Computed values

LAK ΔSCF on r2SCAN geometries gives a Zn atom (neighbours O at 1.91, 2.06 and 2.18 Å; H at 1.66 Å; nearest metal Zn at 2.74 Å; 1.61 Å from the defect) at an O vacancy holding one H (charge +1; as H on metal; the missing O was bonded to 2 Ga and 2 Zn; nearest metals Zn at 1.6 Å, Zn at 2.2 Å, Ga at 2.3 Å, Ga at 2.6 Å and Ga at 3.5 Å) in amorphous InGaZnO4 (cooled at 3 K/ps) (remark: not checked against measurements; a learned potential made the glass; without the cell's charged background, about 0.2 eV higher per unit of positive charge) a core-level Zn 2p binding-energy shift (relative to its element's mean in the defect-free film) of 0.60 eV.
rev-vdW-DF2//r2SCAN+rVV10 predicts that the reaction HfCl4 → HfCl3* + Cl* at a full inhibitor layer of aniline (bound by aniline → C6H6N* + H*; 1.4 per nm²) on dehydrated surface of amorphous SiO$_{2}$ bearing strained, exposed Si centers and 1.4 free OH groups per square nanometer (slab cell with a surface area of 1.45 nm²) (remark: not checked against measurements; an unconfirmed saddle; one patch of a glass that a learned potential made; the slab has a lower form) has a transition-state energy (relative to the separated reactants) of 0.25 eV, an activation barrier (from the adsorbed state) of 1.15 eV and a shift of the transition-state energy by the inhibitor (inhibited less uninhibited surface, each at its best site) of 0.85 eV.
RPBE//r2SCAN+rVV10 gives the ligand transfer F* + NbCl5 → Cl* + NbFCl4, which hands Cl to a top Hf atom (originally bonded to 5 F and 1 O) on amorphous HfO2 with 6.7 F per nm² (1.19 nm² cell) (remark: not checked against measurements; one patch of a glass that a learned potential made; the ligand ends on another atom; the surface is metastable, as it has a lower form) a reaction energy (from the separated reactants to the separated products) of 0.08 eV and a desorption energy of the gaseous product of -0.78 eV.
RPBE//rev-vdW-DF2 gives *CHCCHCHCHCHO + *O → *CHCCHCCHCHO + *OH on Ru(0001) (remark: not checked against measurements) a reaction energy (each species adsorbed separately) of 0.41 eV.